HSE06-D3(BJ)//r2SCAN+rVV10 with a ωB97M-V cluster correction predicts that the reaction AsH3(g) → AsH2* + H* (dissociative adsorption) at two bonded surface atoms (bare Si and bare Si) on otherwise H-terminated Si(110) (in-plane supercell area 1.25 nm²) (remark: r2SCAN+rVV10 missed its lab check on barriers) has an Ea (relative to the adsorbed state) of 0.72 eV, a transition state energy with respect to the isolated reactants of -0.16 eV and a reverse reaction barrier of 2.46 eV.
LAK with a full core hole on r2SCAN geometries gives an O atom (neighbours Ga at 1.87 Å (which has 4 O), Zn at 1.89 Å (4 O), Zn at 1.96 Å (4 O); 2.54 Å from the defect) at an O vacancy (charge 0; the missing O was bonded to 1 In and 3 Zn; nearest metals In at 1.6 Å, Zn at 1.8 Å, Zn at 2.2 Å, Zn at 2.6 Å and In at 3.2 Å) in amorphous InGaZnO4 (1 eV broadening, energy scale calibrated to ZnO's measured peak) (remark: not checked against measurements; a learned potential made the glass) an O K-edge XANES peak height (absolute cross section, peak 1 of 4) of 1.05 Mb, a cross section at the 2nd of 4 maxima in the O K-edge NEXAFS of 0.61 Mb, a peak absorption cross section σ_peak at the oxygen K edge (3rd peak out of 4) of 0.55 Mb and an O K-edge absorption cross section at the 4th of 4 peaks of 0.48 Mb.